crystal, space group, case, method, remark, average outward relaxation of the first-neighbor shell around the defect [angstrom], largest host-atom relaxation distance [angstrom]
monoclinic MnPd4Zn, P21/m, "neutral manganese on the palladium site (MnPd) (next to 2 Mn, 8 Pd and 3 Zn), supercell of 24 atoms", PBE, not the ground state, -0.006, 0.150